## Sr2IrGa2 in C2/m, monoclinic, neutral V_Ga (9-fold site), 30-atom cell, from the pure elements
HSE06 results
remark: doubtful: it includes the strain energy of another functional's geometry
formation energy: 1.28 eV

## La3NiAl5 in P31m, trigonal, neutral V_Al (6-fold site), 27-atom cell, from the pure elements
HSE06 results
remark: doubtful: it includes the strain energy of another functional's geometry
formation energy: 1.96 eV